formula & symmetry & case & theory & remark & result \\
\hline
AuCd3 & Pm-3m & - & GGA-PBEsol & - & lattice constant a 4.233 Å \\
Cd$_{2}$SiGeAs$_{4}$ & I$\bar{4}$ & neutral vacancy on the Ge sublattice ($\mathrm{V_{Ge}}$), 32-atom supercell & r2SCAN meta-GGA & - & mean outward shift of the defect site's first shell of neighbours -0.574 Å; largest shift of a host atom 0.658 Å \\
Y2AsBr3 & P4/mmm & Sn substitutional on As, site fraction 1/4 & GGA-PBEsol & - & substitution energy 1.1 eV \\
CN$_4$Nb$_4$W & P3m1, #156 & F$_{\mathrm{C}}$ defect, 1 in 4 & r2SCAN+SOC & doubtful: it includes the strain energy of another functional's geometry & substitution energy -1.1 eV \\
PtTe & P63/mmc & (10-10) surface, 7.3 Å film & GGA-PBEsol & - & work function 4.6 eV \\
MoTeSe & - & 2D sheet & r2SCAN meta-GGA & - & lattice constant a 3.439 Å; lattice constant b 5.945 Å; mean distance to the nearest neighbour 2.596 Å; height between the outermost atoms 3.629 Å; mean distance from Te to its 3 nearest neighbours 2.718 Å \\
In$_{8}$AsP$_{3}$Sb$_{4}$ & P3m1 & - & PET-OMAD-S (machine-learned potential) & - & elastic constant C44 18.17 GPa; highest zone-centre vibration of the computed cell 296.0 cm⁻¹; energy of mixing from In2PSb and In2AsSb in the P3m1 structure -0.259 meV/atom \\
MgZn2O3 & Imm2 & (010) surface, 19.4 Å film & HSE06@PBE & - & electron affinity 4.4 eV \\
titanium tungsten germanide (Ti$_{9}$WGe$_{6}$) & Amm2 & neutral vacancy on the Ge sublattice ($\mathrm{V_{Ge}}$) (site 4 of 4), pure-element reservoirs, 32-atom supercell & PET-OMAD-S (machine-learned potential) & - & formation energy 3.5 eV \\
silver cadmium antimonide (AgCdSb$_{3}$) & I4mm & 2D sheet, 1-layer-thick film & rVV10 & - & mean distance to the nearest neighbour 2.922 Å; height between the outermost atoms 5.642 Å; lattice constant a 4.011 Å \\
tungsten molybdenum telluride (WMoTe$_{4}$) & Pmmn & 2D sheet, thickness of 2 layers & HSE06 hybrid DFT & - & computed band gap 1.4 eV \\
(100)-oriented Ti$_{4}$CS surface & I$\bar{4}$m2 & d$_{slab}$ = 8.9 Å & PET-OMat-S (machine-learned potential) & - & surface energy 1.0 J/m2 \\